First-principles data

compound & space group & case & method & remark & result \\
\hline
tetragonal ordered Ge$_{0.5}$Si$_{0.5}$O$_2$ & P$\bar{4}$2$_1$m, no. 113 & +1.6% (100) biaxial strain, out-of-plane dimension fixed & GGA-PBEsol & without LO-TO splitting & ω$_{max}$(Γ) 836 1/cm \\
tetragonal SrMgAuSi$_2$ & I$\bar{4}$m2, no. 119 & - & GGA-PBEsol & - & formation energy -0.5 eV per atom \\
Cr2Mn3Al & P4/mmm & - & rMS-RPBEl & - & formation energy 0.0 eV per atom \\
rhombohedral copper(II) stannate (CuSnO$_3$) & R$\bar{3}$, no. 148 & - & r2SCAN+rVV10 & - & theoretical band gap 0.0 eV \\